Calculated properties

Lu-doped antipolar orthorhombic Pbca Hf$_{0.5}$Zr$_{0.5}$O$_2$ with 6.25% Lu on the cation sites and 1.56% charge-compensating O vacancies on the O sites, +2% biaxial strain relative to the polar phase's (001) plane, lowest-energy orientation for this phase, one Hf$_{15}$Zr$_{15}$Lu$_2$O$_{63}$ SQS cell | r²SCAN+rVV10 (remark: not checked against measurements) | relative energy with respect to the ferroelectric Pca2_1 film: -23.7 meV per formula unit
t-phase Hf$_{0.5}$Zr$_{0.5}$O$_2$ (space group P42/nmc), +1% biaxial strain relative to the polar phase's (011) plane, lowest-energy orientation for this phase, one Hf$_{16}$Zr$_{16}$O$_{64}$ SQS cell | HSE06 on r²SCAN+rVV10 geometries (remark: the same calculation in r2SCAN+rVV10 missed its lab check) | relative energy with respect to the ferroelectric Pca2_1 film: 62.4 meV per formula unit
monoclinic (P21/c) ZrO2, clamped to the polar phase's (011) plane at -3% biaxial strain, in its own lowest orientation | r²SCAN+rVV10 (remark: not checked against measurements) | relative energy with respect to the ferroelectric Pca2_1 film: -84.4 meV per formula unit
polar orthorhombic (Pca21) ZrO$_2$ with Er on 6.25% of the cation sites and compensating vacancies on 1.56% of the O sites, 0% biaxial strain relative to the polar phase's (001) plane, lowest-energy orientation for this phase, one Zr$_{30}$Er$_2$O$_{63}$ SQS cell | r²SCAN+rVV10 (remark: not checked against measurements) | relative energy with respect to the ferroelectric Pca2_1 film: 0.0 meV per formula unit
Hf$_{0.5}$Zr$_{0.5}$O$_2$:N in the monoclinic P21/c phase, N on 3.12% of the anion sublattice, compensating V_O on 1.56% of sites, -2% biaxial strain relative to the polar phase's (111) plane, lowest-energy orientation for this phase, one Hf$_{16}$Zr$_{16}$O$_{61}$N$_2$ SQS cell | PBEsol (remark: not checked against measurements; the monoclinic phase is strongly distorted) | relative energy with respect to the ferroelectric Pca2_1 film: -2.7 meV per formula unit
polar orthorhombic (Pca21) HfO$_2$ with Er on 6.25% of the cation sites and compensating vacancies on 1.56% of the O sites, 0% biaxial strain relative to the polar phase's (111) plane, lowest-energy orientation for this phase, one Hf$_{30}$Er$_2$O$_{63}$ SQS cell | HSE06 on r²SCAN+rVV10 geometries (remark: not checked against measurements) | relative energy with respect to the ferroelectric Pca2_1 film: 0.0 meV per formula unit
beryllium-doped Hf$_{0.5}$Zr$_{0.5}$O$_2$, monoclinic P21/c polymorph, 3.12% cation-site substitution, 1.56% of O sites vacant as compensation, 0% biaxial strain relative to the polar phase's (001) plane, lowest-energy orientation for this phase, one Zr$_{16}$Hf$_{15}$BeO$_{63}$ SQS cell | HSE06 on r²SCAN+rVV10 geometries (remark: not checked against measurements) | relative energy with respect to the ferroelectric Pca2_1 film: -55.1 meV per formula unit
tetragonal (P42/nmc) ZrO2 with In on 6.25% of the cation sites and compensating vacancies on 1.56% of the O sites, clamped to the polar phase's (001) plane at -2% biaxial strain, in its own lowest orientation, one quasi-random Zr30In2O63 cell | LDA (remark: the same calculation in r2SCAN+rVV10 missed its lab check) | relative energy with respect to the ferroelectric Pca2_1 film: -19.2 meV per formula unit
polar orthorhombic (Pca21) HfO$_2$ with Be on 3.12% of the cation sites and compensating vacancies on 1.56% of the O sites, 0% biaxial strain relative to the polar phase's (001) plane, lowest-energy orientation for this phase, one Hf$_{31}$BeO$_{63}$ SQS cell | HSE06 on r²SCAN+rVV10 geometries (remark: not checked against measurements) | relative energy with respect to the ferroelectric Pca2_1 film: 0.0 meV per formula unit
gadolinium-doped HfO$_2$, monoclinic P21/c polymorph, 6.25% cation-site substitution, 1.56% of O sites vacant as compensation, -1% biaxial strain relative to the polar phase's (111) plane, lowest-energy orientation for this phase, one Hf$_{30}$Gd$_2$O$_{63}$ SQS cell | r²SCAN+rVV10 (remark: not checked against measurements; the monoclinic phase is strongly distorted) | relative energy with respect to the ferroelectric Pca2_1 film: 25.3 meV per formula unit
Ca-doped antipolar orthorhombic Pbca Hf$_{0.5}$Zr$_{0.5}$O$_2$ with 6.25% Ca on the cation sites and 3.12% charge-compensating O vacancies on the O sites, -2% biaxial strain relative to the polar phase's (001) plane, lowest-energy orientation for this phase, one Hf$_{15}$Zr$_{15}$Ca$_2$O$_{62}$ SQS cell | r2SCAN (remark: not checked against measurements) | relative energy with respect to the ferroelectric Pca2_1 film: -45.3 meV per formula unit
tetragonal P42/nmc HfO$_2$ with N occupying 3.12% of anion sites and compensating V_O on 1.56% of O sites, in its most stable orientation for a coherent match to the (111) plane of the polar polymorph under 0% biaxial strain, Hf$_{32}$O$_{61}$N$_2$ supercell | LDA (remark: the same calculation in r2SCAN+rVV10 missed its lab check; the tetragonal cell is distorted, and is tetragonal only on average) | relative energy with respect to the ferroelectric Pca2_1 film: 45.9 meV per formula unit
antipolar Pbca phase of HfO$_2$ with Al and Nb substituted on 6.25% and 6.25% of the cation sites, respectively, 0% biaxial strain relative to the polar phase's (001) plane, lowest-energy orientation for this phase, one Hf$_{28}$Al$_2$Nb$_2$O$_{64}$ SQS cell | r²SCAN+rVV10 (remark: not checked against measurements) | relative energy with respect to the ferroelectric Pca2_1 film: 7.8 meV per formula unit
yttrium-doped HfO$_2$, monoclinic P21/c polymorph, 6.25% cation-site substitution, 1.56% of O sites vacant as compensation, +2% biaxial strain relative to the polar phase's (001) plane, lowest-energy orientation for this phase, one Hf$_{30}$Y$_2$O$_{63}$ SQS cell | r2SCAN (remark: not checked against measurements) | relative energy with respect to the ferroelectric Pca2_1 film: -80.9 meV per formula unit
Ti-doped antipolar orthorhombic Pbca ZrO$_2$ with 12.5% of the cation sites occupied by Ti, -2% biaxial strain relative to the polar phase's (111) plane, lowest-energy orientation for this phase, one Zr$_{28}$Ti$_4$O$_{64}$ SQS cell | r²SCAN+rVV10 (remark: not checked against measurements) | relative energy with respect to the ferroelectric Pca2_1 film: -16.7 meV per formula unit
Mg-doped antipolar orthorhombic Pbca Hf$_{0.5}$Zr$_{0.5}$O$_2$ with 6.25% Mg on the cation sites and 3.12% charge-compensating O vacancies on the O sites, 0% biaxial strain relative to the polar phase's (001) plane, lowest-energy orientation for this phase, one Hf$_{15}$Zr$_{15}$Mg$_2$O$_{62}$ SQS cell | HSE06 on r²SCAN+rVV10 geometries (remark: not checked against measurements) | relative energy with respect to the ferroelectric Pca2_1 film: -6.1 meV per formula unit